DFT results

| compound | case | theory | remark | common logarithm of the net per-site reaction rate in s⁻¹ at 150 °C, competition from other reactions ignored | common logarithm of the net per-site reaction rate in s⁻¹ at 250 °C, competition from other reactions ignored | common logarithm of the net per-site reaction rate in s⁻¹ at 350 °C, competition from other reactions ignored |
|---|---|---|---|---|---|---|
| W (110), bare | reaction [C2H3O2]* + Mo(MeCp)(CO)2(NO) → [C2H3O2]Mo(MeCp)(CO)(NO)* + CO (Mo(MeCp)(CO)2(NO) = dicarbonyl(methylcyclopentadienyl)(nitrosyl)molybdenum) at a full inhibitor layer of acetic acid (bound by AcOH → C2H3O2* + ½ H2; 7.4 per nm²), 1.48 nm² periodic slab, gas held at 10 Pa | transition-state theory on rev-vdW-DF2//r2SCAN+rVV10 | not checked against measurements; an unconfirmed saddle; with estimated vibrations | -21.5 | -18.4 | -16.3 |
| NH$_{2}$/NH-terminated amorphous Si$_{3}$N$_{4}$ (4.3 NH$_{2}$/nm², 4.3 NH/nm²) | reaction Ru(tmm)(CO)3 → Ru(tmm)(CO)2* + CO (Ru(tmm)(CO)3 = tricarbonyl(trimethylenemethane)ruthenium) at a full inhibitor layer of butylamine (bound by BuNH2 → C4H11N*; 1.7 per nm²), 1.16 nm² periodic slab, gas held at 10 Pa | transition-state theory on r2SCAN+rVV10 | not checked against measurements; an unconfirmed saddle; its edge-sharing tetrahedra may be unusually reactive; one patch of a glass that a learned potential made; the reference layer relaxed to a lower form; the slab has a lower form; with estimated vibrations | -14.0 | -11.4 | -9.6 |
| a-Al$_{2}$O$_{3}$ (7.2 OH/nm²) | reaction [C6H5N]H* + AlMe3 → [C6H5N]AlMe2* + CH4 (AlMe3 = trimethylaluminium) at a full inhibitor layer of aniline (bound by aniline + OH* → C6H6N* + H2O; 4.5 per nm²), less one molecule per cell,, 1.11 nm² periodic slab, gas held at 10 Pa | transition-state theory on ωB97M-V//r2SCAN+rVV10 | not checked against measurements; one patch of a glass that a learned potential made; the slab has a lower form; with estimated vibrations | -3.4 | -2.8 | -2.7 |
| a-SiO$_{2}$ (4.1 OH/nm²) | reaction O-H* + Hf(NMe2)4 → O-Hf(NMe2)3* + HNMe2 (Hf(NMe2)4 = tetrakis(dimethylamido)hafnium) at a full inhibitor layer of trimethoxy(propyl)silane (bound by Si(nPr)(OMe)3 + H* → SiC5H13O2* + CH4O; 2.8 per nm²), 1.45 nm² periodic slab, gas held at 10 Pa | transition-state theory on ωB97M-V//r2SCAN+rVV10 | not checked against measurements; from a constrained structure, not a true saddle; one patch of a glass that a learned potential made; the slab has a lower form; with estimated vibrations | -19.4 | -16.7 | -14.9 |
| bare TiN(100) | reaction Ru(EtCp)2 → C14H17Ru* + H* (by C-H scission, on the surface's metal atoms; Ru(EtCp)2 = bis(ethylcyclopentadienyl)ruthenium) at a full inhibitor layer of CF3COOH (bound by CF3COOH → C2O2F3* + ½ H2; 5.6 per nm²), 1.78 nm² cell, gas at 10 Pa | transition-state theory on rev-vdW-DF2//r2SCAN+rVV10 | not checked against measurements; from a constrained structure, not a true saddle; the final products' energy is unknown; with estimated vibrations | -44.8 | -36.4 | -30.7 |
| Ru (0001), bare | reaction Ru(EtCp)2 → C14H17Ru* + H* (by C-H scission; Ru(EtCp)2 = bis(ethylcyclopentadienyl)ruthenium) at a full inhibitor layer of diethyl disulfide (bound by Et2S2 → 2 C2H5S*; 2.5 per nm²), 1.57 nm² periodic slab, gas held at 10 Pa | transition-state theory on r2SCAN+rVV10 | not checked against measurements; an unconfirmed saddle; assumes that the H is carried off; the inhibitors move aside, over an unknown barrier; with estimated vibrations | -2.9 | -2.6 | -2.4 |
| Cu (111), bare | reaction HfCp(NMe2)3 → C11H22HfN3* + H* (by C-H scission; HfCp(NMe2)3 = (cyclopentadienyl)tris(dimethylamido)hafnium) at a full inhibitor layer of butylamine (bound by BuNH2 → C4H10N* + ½ H2; 6.1 per nm²), less one molecule per cell,, 1.48 nm² periodic slab, gas held at 10 Pa | transition-state theory on r2SCAN+rVV10 | not checked against measurements; a higher saddle may lie on the way; a product has no bond to the surface, and might desorb; a surface atom is drawn up, over an unknown barrier; an unconfirmed saddle; assumes that the H is carried off; with estimated vibrations | -25.8 | -21.4 | -18.3 |
| amorphous HfO2 with 6.7 OH per nm² | reaction O-[C3H9Si]* + Hf(MeCp)2Me(OMe) → O-Hf(MeCp)2(OMe)* + [C3H9Si]Me (Hf(MeCp)2Me(OMe) = methoxo(methyl)bis(methylcyclopentadienyl)hafnium) at a full inhibitor layer of (dimethylamino)trimethylsilane (bound by SiMe3(NMe2) + H* → SiC3H9* + C2H7N; 2.5 per nm²), 1.19 nm² cell, gas at 10 Pa | transition-state theory on HSE06-D3(BJ)//r2SCAN+rVV10 | not checked against measurements; a higher saddle may lie on the way; a spectator ligand has slipped on or left its metal; an unconfirmed saddle; one patch of a glass that a learned potential made; with estimated vibrations | -38.3 | -31.8 | -27.3 |